With DFT (r2SCAN), we obtain for missing O atom with N added, near the boundary of amorphous HfO2 on amorphous In2O3 (5.4 Å into the amorphous HfO2 from interface 1) (remark: one site in one model; the passivant doesn't stay bonded at the defect; the defect moves or rebonds away from this site; a nearby site is lower; a lower state of another sort isn't counted; includes a wider rearrangement of the stack; an unsure charge correction; the same calculation in HSE06 missed its lab check) an E(+5/+4) − E_V, with E_V of amorphous In2O3 of 0.71 eV.